Calculated properties

We ran rev-vdW-DF2 on the reaction Mo(NH)Cl2* → MoNCl2* + H* on Mo/N-terminated β-Mo2N(001) (remark: the barrier may be too low, as DFT didn't follow the whole path) and found that its stretched N-H bond length in the TS geometry (bond breaking) is 1.34 Å, its ν‡ (magnitude of the imaginary frequency, fixed slab) is 1194 cm⁻¹, its q_Bader(ads) at the TS is -1.12 e and its zero-point vibrational energy correction to the forward reaction barrier is -0.12 eV.